Calculated properties

Task: estimate the rev-vdW-DF2//r²SCAN+rVV10 result for the reaction Br* + H* → HBr(g) (recombinative desorption) at two neighbouring rebonded atoms at a step's foot (Si-Br and Si-H) on otherwise Cl-covered Si(001)-2×1 with rebonded SB steps (4.73 nm² cell) (remark: r2SCAN+rVV10 missed its lab check on barriers; the saddle may be that of another motion).
Answer: barrier height 2.63 eV, barrier for the back reaction of the adsorbed products 0.08 eV and maximum uphill energy along the full pathway through desorption, from any state to any later one 3.14 eV

Task: estimate the rev-vdW-DF2//r²SCAN+rVV10 result for the reaction C11H19O2* + H2 → Hthd + H* at a full inhibitor layer of 2,2,6,6-tetramethyl-3,5-heptanedione (enol) (bound by Hthd + OH* → C11H19O2* + H2O; 1.4 per nm²) on amorphous SiO2 with 4.1 OH per nm² (1.45 nm² cell) (remark: r2SCAN+rVV10 missed its lab check on layers' densities and losses; one patch of a glass that a learned potential made; the reference surface relaxed to a lower form; the slab has a lower form).
Answer: activation barrier from the adsorbed state 1.88 eV, apparent barrier (transition state vs. separated reactants) 1.82 eV, reaction energy with the products still adsorbed, referenced to the separated reactants 0.52 eV, ΔE_rxn (separated reactants → separated products) 1.33 eV and energy cost of desorbing the volatile by-product 0.81 eV